DFT results

STeW (C2/m, no. 12) | PBEsol+SOC | density of states within about 0.2 eV of the Fermi energy 0.311 states/eV per atom